DFT results

rev-vdW-DF2 predicts that the step from cyclo[C(C(CH)(CH3))CHCHC(CH3)CHCH]* and O* (initial state) to cyclo[C(C(CH)(CH3))CHCHC(CH2)CHCH]* and OH* (final state) on the Ru(10-11) facet (remark: not checked against measurements) has a ΔEr (each adsorbed species calculated separately) of 0.03 eV.